Simulation summary

With RPBE//rev-vdW-DF2, we obtain for the reaction HCOOH* → HCOO* + H* on Rh(211) precovered with 5.6 Cl per nm² (1.07 nm² cell) (remark: any barrier to entering the layer is left out) a transition-state energy referenced to the vapour-phase reactant of 1.02 eV.
With RPBE//rev-vdW-DF2, we obtain for the bond-breaking step IrCl(CO)<sub>3</sub>* → Ir(CO)<sub>3</sub>* + Cl* on zinc-precovered iridium (111), 15.5 Zn nm⁻² (1.03 nm² cell) (remark: DFT didn't follow the whole path) a transition-state energy referenced to the vapour-phase reactant of 0.10 eV.
With optB88-vdW//rev-vdW-DF2, we obtain for the decomposition of *HCOOH to *HCO and *OH on CO-modified Mo(321) (CO coverage 9.0 nm⁻²) (1.11 nm² cell) (remark: the same calculation in rev-vdW-DF2 missed its lab check on clean surfaces' barriers; the layer has a lower arrangement that the search missed; the barrier may be too high, as the path starts above the reactants' lowest state; the layer rearranges into a higher form than its reference, and a lower one may exist; the search may have missed a lower arrangement of the layer; any barrier to entering the layer is left out) a transition-state energy referenced to the vapour-phase reactant of -1.00 eV.
With optB88-vdW//rev-vdW-DF2, we obtain for the elementary step Si<sub>3</sub>H<sub>8</sub>* → SiH<sub>3</sub>SiHSiH<sub>3</sub>* + H* on the Si termination of tetragonal MoSi<sub>2</sub>(112) at 6.5 nm⁻² Br precoverage (1.24 nm² cell) (remark: the same calculation in rev-vdW-DF2 missed its lab check on clean surfaces' barriers; the layer has a lower arrangement that the search missed; the surface itself rearranges; the layer rearranges into a higher form than its reference, and a lower one may exist) a transition-state energy referenced to the vapour-phase reactant of 0.70 eV and a transition-state destabilisation relative to the clean surface, both energies referenced to the gas (positive = less stable) of 0.88 eV.
With RPBE//rev-vdW-DF2, we obtain for the reaction Ru(Me-amd)2(CO)2* → Ru(CH3NC(CH3)NCH2)(Me-amd)(CO)2* + H* on Ru(0001) precovered with 13.2 Al per nm² (1.59 nm² cell, Me-amd: N,N'-dimethylacetamidinate) (remark: the barrier may be too high, as the path starts above the reactants' lowest state; the surface itself rearranges; the layer rearranges into a higher form than its reference, and a lower one may exist; the search may have missed a lower arrangement of the layer) a transition-state energy referenced to the vapour-phase reactant of 2.78 eV.
With rev-vdW-DF2, we obtain for Si<sub>3</sub>H<sub>8</sub>* splitting into SiH<sub>3</sub>SiH<sub>2</sub>* and SiH<sub>3</sub>* on the (111) facet of C54-TiSi<sub>2</sub>, Si-terminated, with 5.9 I per nm² preadsorbed (1.36 nm² cell) (remark: this method missed its lab check on clean surfaces' barriers; the layer has a lower arrangement that the search missed; the layer rearranges into a higher form than its reference, and a lower one may exist) a transition-state energy referenced to the vapour-phase reactant of 0.74 eV.
Calculations on the reaction Al(CH3)2Cl* → Al(CH3)Cl* + CH3* on Al-terminated θ-CuAl2(001) precovered with 3.8 (Cp) per nm² (1.83 nm² cell) with rev-vdW-DF2 (remark: this method missed its lab check on clean surfaces' barriers; the barrier may be far too high, as the path may not begin at the reactant's lowest pose; the layer rearranges into a higher form than its reference, and a lower one may exist; the search may have missed a lower arrangement of the layer) yield a transition-state energy referenced to the vapour-phase reactant of 0.67 eV.
With RPBE//rev-vdW-DF2, we obtain for the decomposition of Al(CH<sub>3</sub>)<sub>3</sub>* to Al(CH<sub>3</sub>)<sub>2</sub>* + CH<sub>3</sub>* on PF<sub>3</sub>-covered Al/Ni-terminated NiAl(110) at 2.1 PF<sub>3</sub>/nm² (0.94 nm² cell) a transition-state energy referenced to the vapour-phase reactant of 0.62 eV and a transition-state destabilisation relative to the clean surface, both energies referenced to the gas (positive = less stable) of 0.38 eV.
With optB88-vdW//rev-vdW-DF2, we obtain for the reaction Co(iPr-amd)2* → Co(CH3CH(CH2)NC(CH3)NCH(CH3)CH3)(iPr-amd)* + H* on Co/Si-terminated CoSi(100) precovered with 3.8 I per nm² (1.56 nm² cell, iPr-amd: N,N'-diisopropylacetamidinate) (remark: the same calculation in rev-vdW-DF2 missed its lab check on clean surfaces' barriers; the barrier may be too high, as the path starts above the reactants' lowest state; the search may have missed a lower arrangement of the layer; any barrier to entering the layer is left out) a transition-state energy referenced to the vapour-phase reactant of -1.36 eV.
With optB88-vdW//rev-vdW-DF2, we obtain for the reaction Al(CH3CH(CH2)CH3)3* → Al(CH3CH(CH2)CH3)2* + CH3CH(CH2)CH3* on Al-terminated RuAl(100) precovered with 1.9 (EtCp) per nm² (1.61 nm² cell) (remark: the same calculation in rev-vdW-DF2 missed its lab check on clean surfaces' barriers; counts from the reactant's rearranged layer; the top may be too high, as its layer is in a higher form than the reactant's; the search may have missed a lower arrangement of the layer; any barrier to entering the layer is left out) a transition-state energy referenced to the vapour-phase reactant of -0.60 eV.
With rev-vdW-DF2, we obtain for the elementary step WO<sub>2</sub>Cl<sub>2</sub>* → WOCl<sub>2</sub>* + O* on the Si termination of tetragonal WSi<sub>2</sub>(112) at 8.0 nm⁻² Cl precoverage (1.24 nm² cell) (remark: this method missed its lab check on clean surfaces' barriers; the layer has a lower arrangement that the search missed; the surface itself rearranges; the layer rearranges into a higher form than its reference, and a lower one may exist; may include a further rebuilding of the surface) a transition-state energy referenced to the vapour-phase reactant of 0.18 eV and a transition-state destabilisation relative to the clean surface, both energies referenced to the gas (positive = less stable) of 2.03 eV.
Calculations on the SiH<sub>3</sub>SiH<sub>2</sub>–H bond-breaking step Si<sub>2</sub>H<sub>6</sub>* → SiH<sub>3</sub>SiH<sub>2</sub>* + H* on Si-terminated NiSi<sub>2</sub>(111) with 7.8 CO nm⁻² preadsorbed (1.15 nm² cell) with optB88-vdW//rev-vdW-DF2 (remark: the same calculation in rev-vdW-DF2 missed its lab check on clean surfaces' barriers; the layer has a lower arrangement that the search missed; the surface itself rearranges; counts from the reactant's rearranged layer; the top may be too high, as its layer is in a higher form than the reactant's; the layer is metastable; any barrier to entering the layer is left out; only an estimate, as no saddle converged) yield a transition-state energy referenced to the vapour-phase reactant of -0.06 eV.
Calculations on the reaction Ni(EtCp)2* → Ni(cyclo[C(CHCH3)CHCHCHCH])(EtCp)* + H* on Ni/Si-terminated NiSi(111) precovered with 2.6 H per nm² (1.54 nm² cell) with r²SCAN+rVV10//rev-vdW-DF2 (remark: the same calculation in rev-vdW-DF2 missed its lab check on clean surfaces' barriers; any barrier to entering the layer is left out) yield a transition-state energy referenced to the vapour-phase reactant of -0.63 eV.